formula, case, theory, remark, min E_seg vs. substitutional solute in bulk Mo (E_seg < 0: segregation favored) [eV]
Ru-doped Σ3 (112)[1-10] symmetric tilt grain boundary in bcc Mo, one segregated atom for every 0.73 nm² of boundary, PBEsol, the same calculation in r2SCAN missed its lab check, -0.42